Simulation summary

Calculations on the intermediate in the aqueous cleavage of the Si-Si bond of SiHF2-SiH3 (a cluster model of silicon) by OH⁻ with N(CH3)4⁺ (3 further explicit waters, etchant at 1 mol/L, its parts already together, associative path; at this point: adduct) with ωB97M-V/SMD//B3LYP-D4 yield a Wiberg bond index of the Si–Si bond to the leaving group of 0.90, an IAO net charge q(Si) of the central atom of 1.32 e, an IAO-derived partial atomic charge on the Si being displaced of 0.26 e and a Wiberg bond index of the newly formed Si–O bond of 0.67.